Calculated properties

Ga₂CuCaSi (space group Imm2) by AM05 → density of states within about 0.2 eV of the Fermi level 0.199 states/eV per atom
InGa2AlAs4 (space group Amm2) by r2SCAN → density 4.990 g/cm³, mean distance to the nearest neighbour 2.477 Å, lattice constant a 4.086 Å, lattice constant b 8.171 Å, lattice constant c 11.58 Å, mean distance from As to its 4 nearest neighbours 2.505 Å